Formula, Space group, Theory, Cell volume per atom [Å^3/atom]
Li3ZnInSi2, R3m, r²SCAN+rVV10, 16.2
RbBaInThTe5, Cmc2_1, r²SCAN+rVV10, 38.1
WTcBr6, P-31m, r²SCAN+U+rVV10, 28.5
ScPd2Pb, Fm-3m, DFT-r2SCAN, 18.3
Li5Sc2Zr3S10, P3m1, DFT-r2SCAN, 18.2
Co6NiRh, Fm-3m, DFT-r2SCAN, 11.3
Rb2MnOF4, P4/mmm, r²SCAN+U, 17.6
YAgAl, P-62m, DFT-r2SCAN, 21.3